Simulation summary

| Formula | Space group | Theory | Remark | Result |
|---|---|---|---|---|
| MgLaMn2Al | F222, No. 22 | AM05 | - | volume 19 Å³ per atom |
| Zr4N | Cmmm | HISS | without LO-TO splitting | highest zone-center phonon 534 cm⁻¹ |